First-principles data

ordered MoS0.5Se1.5 (space group P-6m2, hexagonal) (-0.5% (0001) biaxial strain) was studied in MACE-MPA-0+D3(BJ) (machine-learned potential), where its energy difference ΔE with respect to the unstrained lattice equals 0.761 meV atom⁻¹ and its ⟨σ_∥⟩ (tension positive) equals -1.260 GPa.

Within Stillinger-Weber (force field), CdZn3S2Te2 (space group Cmm2) (+2% biaxial strain in the (010) plane) is found to have an energy difference ΔE with respect to the unstrained lattice of 7.805 meV atom⁻¹ and a ⟨σ_∥⟩ (tension positive) of 2.427 GPa.

Within r2SCAN, CuAu-ordered GaAs0.5Sb0.5 (+2.4% (001) biaxial strain) is found to have an energy difference ΔE with respect to the unstrained lattice of 9.181 meV atom⁻¹ and a ⟨σ_∥⟩ (tension positive) of 2.295 GPa.

Hg6S2SeTe3 (space group P31m, trigonal) (-0.75% (10-10) biaxial strain) was studied in PBEsol, where its energy difference ΔE with respect to the unstrained lattice equals 0.608 meV atom⁻¹ and its ⟨σ_∥⟩ (tension positive) equals -0.435 GPa.

Within PET-MAD-S 1.6 (machine-learned potential), Al5Ni3 (space group P4/mmm, tetragonal) (-1% (001) biaxial strain) is found to have an energy difference ΔE with respect to the unstrained lattice of 0.583 meV atom⁻¹ and a ⟨σ_∥⟩ (tension positive) of -0.782 GPa.

Within PET-MAD-S 1.6 (machine-learned potential), N6Ti3V2Zr (space group Pmm2, orthorhombic) (+1.6% (001) biaxial strain) is found to have an energy difference ΔE with respect to the unstrained lattice of 7.264 meV atom⁻¹ and a ⟨σ_∥⟩ (tension positive) of 7.355 GPa.

Within MACE-MPA-0 (machine-learned potential), alpha-quartz SiO2 (space group P3221) (-4.5% biaxial strain in the (0001) plane, other dimensions held) is found to have an energy difference ΔE with respect to the unstrained lattice of 16.09 meV atom⁻¹ and a ⟨σ_∥⟩ (tension positive) of -4.686 GPa.

A sheet of WS2 (+1% biaxial strain in its plane) was studied in GFN1-xTB (tight binding), where its energy difference ΔE with respect to the unstrained lattice equals 2.534 meV atom⁻¹ and its avg. in-plane σ_2D (tension > 0) equals 1.339 N/m.

Within GFN1-xTB (tight binding), GaIn2N3 (space group P-3m1, trigonal) (ε_biax = +2.25% in the (10-10) plane, all other strains zero) is found to have an energy difference ΔE with respect to the unstrained lattice of 10.74 meV atom⁻¹ and a ⟨σ_∥⟩ (tension positive) of 5.524 GPa.

ordered AlP0.2As0.8 (space group R3m, rhombohedral) (ε_biax = +3% in the (0001) plane, all other strains zero) was studied in PET-OMAD-S (machine-learned potential), where its energy difference ΔE with respect to the unstrained lattice equals 20.49 meV atom⁻¹ and its ⟨σ_∥⟩ (tension positive) equals 4.587 GPa.

Within PET-OMat-S (machine-learned potential), Ni4P4SrZr (space group C2/m, monoclinic) (-1.5% (100) biaxial strain) is found to have an energy difference ΔE with respect to the unstrained lattice of 4.402 meV atom⁻¹ and a ⟨σ_∥⟩ (tension positive) of -3.412 GPa.

Ag3Cu3Sn2 (space group Pm, monoclinic) (uniaxially strained by +1.5% along [010], zero transverse strain) was studied in PET-OMAD-S (machine-learned potential), where its energy difference ΔE with respect to the unstrained lattice equals 1.670 meV atom⁻¹ and its uniaxial normal stress (compression negative) equals 2.100 GPa.

A two-dimensional structure of FeGa2S4 (iron thiogallate) (+2.25% equibiaxial in-plane strain) was studied in PBEsol (remark: doubtful), where its energy difference ΔE with respect to the unstrained lattice equals 6.701 meV atom⁻¹.

Within MACE-MPA-0 (machine-learned potential), B4LaRu6Th (space group P6/mmm, hexagonal) (-2% (10-10) biaxial strain) is found to have an energy difference ΔE with respect to the unstrained lattice of 11.67 meV atom⁻¹ and a ⟨σ_∥⟩ (tension positive) of -6.930 GPa.

Within PBE, Pb2SnTiO6 (space group I4/m) (+2% biaxial strain in the (100) plane, other dimensions held) (remark: doubtful) is found to have an energy difference ΔE with respect to the unstrained lattice of 10.70 meV atom⁻¹.

Within SevenNet-0 (machine-learned potential), AlAs4GaIn2 (space group Pm, monoclinic) (+1% (001) biaxial strain) is found to have an energy difference ΔE with respect to the unstrained lattice of 1.435 meV atom⁻¹ and a ⟨σ_∥⟩ (tension positive) of 0.859 GPa.